{"formula": "VSSe", "sg": "P3m1", "xc": "PBE+D3(BJ)", "atomic volume [A^3/atom]": 17.4}
{"formula": "LiNbO2", "sg": "P63/mmc", "case": "neutral Nb vacancy, 32-atom cell, from the pure elements", "xc": "r2SCAN", "defect formation energy [eV]": 3.91}
{"formula": "HP3-silicon disulfide", "case": "(110)-oriented surface, thickness t = 13.3 Å", "xc": "PBEsol", "remark": "doubtful: it includes the strain energy of another functional's geometry", "surface energy [J/m²]": 0.79}
{"formula": "SnSiO4", "sg": "Cmmm, no. 65", "case": "(010)-oriented surface, thickness t = 12.9 Å", "xc": "PBEsol", "conduction band minimum below the vacuum level [eV]": 5.82}
{"formula": "Sn2CuNi3", "sg": "P-6m2, no. 187", "case": "(11-20)-oriented surface, thickness t = 8.6 Å", "xc": "PBE", "density of electronic states g(E) within roughly 0.2 eV on either side of the Fermi level [states/eV per atom]": 0.610}
{"formula": "bcc Fe", "sg": "Im-3m", "measured": "saturation moment per atom 2.219 μB (bcc, extrapolated to 0 K)", "xc": "LDA", "magnetic moment [μB/atom]": 2.04}
{"formula": "Ga2AlSbAs2", "sg": "P3m1, no. 156", "xc": "PBEsol", "calculated band gap [eV]": 0.00}
{"formula": "galena (lead(II) sulfide)", "sg": "Fm-3m, no. 225", "case": "(110)-oriented surface, thickness t = 10.6 Å", "xc": "PET-MAD-S 1.6 (machine-learned potential)", "surface energy [J/m²]": 0.54}
{"formula": "pyrochlore La2Hf2O7", "sg": "Fd-3m", "xc": "PW91", "formation energy per atom [eV atom⁻¹]": -3.66}
{"formula": "CrLiPBr", "sg": "P3m1, no. 156", "case": "(11-20)-oriented surface, thickness t = 5.3 Å", "xc": "PBE", "magnetic moment [μB/atom]": 0.75}
{"formula": "GeSb2SeTe3", "sg": "R3m, no. 160", "case": "2D slab, 1 ML", "xc": "LDA", "remark": "doubtful", "conduction band minimum below the vacuum level [eV]": 4.98}
{"formula": "hexagonal titanium diboride", "case": "(11-20)-oriented surface, thickness t = 10.6 Å", "xc": "LDA", "density of electronic states g(E) within roughly 0.2 eV on either side of the Fermi level [states/eV per atom]": 0.456}
{"formula": "NiPtGeSi", "sg": "Pmc2_1, no. 26", "case": "(010)-oriented surface, thickness t = 11.8 Å", "xc": "PW91", "density of electronic states g(E) within roughly 0.2 eV on either side of the Fermi level [states/eV per atom]": 0.487}
{"formula": "Zn2CdO3", "sg": "Cm, no. 8", "xc": "r2SCAN", "remark": "doubtful: it includes the strain energy of another functional's geometry", "formation energy per atom [eV atom⁻¹]": -1.43}
{"formula": "HfTiO4", "sg": "Pmn21", "xc": "PBE", "remark": "doubtful", "electron band mass [m0]": 1.62}
{"formula": "Ga6Te2Se3S", "case": "2D slab", "xc": "HSE06", "remark": "doubtful: the run may have ended in a false, metastable or unconverged electronic or spin state", "ionization potential (IP) [eV]": 6.11}
{"formula": "Cu3SbSe4", "sg": "I-42m", "case": "I substituting for Se, 1 in 16", "xc": "r2SCAN", "density of electronic states g(E) within roughly 0.4 eV on either side of the Fermi level [states/eV per atom]": 0.428}
{"formula": "HfTiSi4", "sg": "Amm2", "xc": "WC", "density of electronic states g(E) within roughly 0.2 eV on either side of the Fermi level [states/eV per atom]": 0.239}
{"formula": "GeSi2N4", "sg": "P2_1/m, no. 11", "case": "(010)-oriented surface, thickness t = 7.4 Å", "xc": "PBE+D3(BJ)", "remark": "doubtful: it includes the strain energy of another functional's geometry", "surface energy [J/m²]": 2.74}
{"formula": "NiPtCoFe", "sg": "P4mm, no. 99", "case": "(110)-oriented surface, thickness t = 5.5 Å", "xc": "PBE", "magnetic moment [μB/atom]": 1.49}
{"formula": "chalcopyrite zinc silicon arsenide", "case": "Li_i⁰, 32-atom supercell, referenced to the pure elements", "xc": "PBEsol+D3(BJ)", "remark": "doubtful: it includes the strain energy of another functional's geometry", "defect formation energy [eV]": 0.32}
{"formula": "Ga2InAl3Sb6", "sg": "P1, no. 1", "xc": "r2SCAN", "formation energy per atom [eV atom⁻¹]": -0.23}
{"formula": "Al2TaTi", "sg": "Pmmm, no. 47", "case": "(110)-oriented surface, thickness t = 4.6 Å", "xc": "r2SCAN", "remark": "doubtful: it includes the strain energy of another functional's geometry", "surface energy [J/m²]": 1.97}
{"formula": "Ge11Si3", "sg": "P1, no. 1", "case": "Ge_i⁰, supercell size: 42 atoms, chemical potential limit: Si-rich", "xc": "PBEsol", "defect formation energy [eV]": 3.46}